Computed values

Crystal  System  Theory  Remark  O 1s binding energy shift in the initial-state approximation, relative to the O mean in the pristine film [eV]  O 1s binding energy shift in the initial-state approximation, relative to the same atom without the defect [eV]
non-crystalline InGaZnO<sub>4</sub>  O atom (bonded to 1 In, 1 Ga and 1 Zn; 3.42 Å from the defect) at interstitial H (charge -1; as a hydroxyl; nearest metals Zn at 2.2 Å, Zn at 2.3 Å, Ga at 2.4 Å, In at 2.7 Å and In at 3.0 Å)  r²SCAN  not checked against measurements; a learned potential made the glass; it may ionize in a larger cell; metals trap two of the electrons, and in HSE06 such forms are almost never as stable as charge +1; includes a lasting rearrangement of the glass; without the cell's charged background, about 0.2 eV higher per unit of positive charge; with the core hole its sign may differ  -0.22  -0.05